| formula | symmetry | functional | remark | top zone-centre optical mode [cm^-1] |
|---|---|---|---|---|
| Ti3Ni3GeSi2 | P-62m | DFT-PBEsol | without LO-TO splitting | 425 |